Calculated properties

SG4 gives As substituting for Bi (site 1 of 3) in La6SbBi5 [C2/m] (1 in 15) a D(E) averaged from about 0.4 eV below to about 0.4 eV above E_F of 0.221 states/eV per atom.

DFT (PBEsol) gives Mn₂FeCo₅B₄ [Cm] a D(E) averaged from about 0.4 eV below to about 0.4 eV above E_F of 0.908 states/eV per atom, a spin polarization ratio near the Fermi energy of -16.26 % and a maximum local spin moment of 2.015 μB.

r2SCAN+rVV10 gives Ca₄Ir [Pm3̄m] a D(E) averaged from about 0.4 eV below to about 0.4 eV above E_F of 0.606 states/eV per atom.

r2SCAN meta-GGA gives neutral V_Co (4-fold site) in TiCo₂NiSi₂ [Pmn2₁] (24-atom cell) a D(E) averaged from about 0.4 eV below to about 0.4 eV above E_F of 0.664 states/eV per atom.

HSE12s gives Cd_Mg (site 2 of 3) in Mg₆LaCu₂ [P4/mmm] (1 in 24) a D(E) averaged from about 0.4 eV below to about 0.4 eV above E_F of 0.462 states/eV per atom.

DFT (PBEsol) gives neutral Sn_Pd (site 2 of 3) in Sr₂Pd₄Sn₃As [P4̄m2] (30-atom cell) a D(E) averaged from about 0.4 eV below to about 0.4 eV above E_F of 0.464 states/eV per atom.

DFT-LDA gives Ti substituting for Zr in Hf2ZrIrAu2Al3 [Amm2] (1 in 4) a D(E) averaged from about 0.4 eV below to about 0.4 eV above E_F of 0.580 states/eV per atom.

OFR2 predicts that neutral Naᵢ in Cs₂NaNbOF₅ [I4mm] (30-atom cell) (remark: doubtful: the average over energy may be far from the value at the Fermi level itself, and can even change the other way) has a D(E) averaged from about 0.4 eV below to about 0.4 eV above E_F of 0.269 states/eV per atom.

HSE06 hybrid DFT predicts that Au₅Ag₄In₂ [Pbam] has a D(E) averaged from about 0.4 eV below to about 0.4 eV above E_F of 0.216 states/eV per atom.

BEEF-vdW predicts that a neutral Ge vacancy (site 3 of 3) in Ca2Cu3ZnGe4 [P-4m2] (30-atom cell) has a D(E) averaged from about 0.4 eV below to about 0.4 eV above E_F of 0.395 states/eV per atom.

DFT-LDA predicts that neutral Ti_Ge in Ti₅Ge₂Si [Fmmm] (32-atom cell) has a D(E) averaged from about 0.4 eV below to about 0.4 eV above E_F of 1.020 states/eV per atom.

r2SCAN+D3(BJ) predicts that neutral Sn_Ta in TaSnS₂Se₂ [P3̄m1] (24-atom cell) has a D(E) averaged from about 0.4 eV below to about 0.4 eV above E_F of 0.253 states/eV per atom.